Computed values

Janus SnSSe [P3m1], atomically thin sheet, 1L nanosheet
functional: PBE+D3
electron band mass: 0.35 m_e

chalcopyrite LiGaSe2
functional: DFT (r2SCAN)
electron band mass: 0.28 m_e

Hg3B2O6 [R-3c]
functional: PBE+D3(BJ)
electron band mass: 1.48 m_e

ordered CaMg0.5Cd0.5F4 [Pmm2]
functional: DFT-PBE
electron band mass: 0.63 m_e

Sc2Ge2SeS4 [P3m1]
functional: rVV10
electron band mass: 0.35 m_e

Hf2TiS6 [C2/m]
functional: rev-vdW-DF2
remark: doubtful
electron band mass: 0.65 m_e

W2SSe3 [C2/m], sheet, 1 layer
functional: GLLB-SC
electron band mass: 0.33 m_e

ordered Ga0.5Al0.5Te [P3m1]
functional: PBE+D3(BJ)
electron band mass: 0.35 m_e

ordered Al0.25In0.25Ga0.5Sb0.25As0.75 [Pm]
functional: DFT (r2SCAN)
electron band mass: 0.06 m_e

ordered CsCd0.5Hg0.5Br3 [P-3m1]
functional: PBEsol+D3
electron band mass: 0.42 m_e

SnPtS4 [P2/m]
functional: WC
electron band mass: 0.45 m_e

ordered AlAs0.75P0.25 [P-43m]
functional: PW91+SOC
electron band mass: 0.30 m_e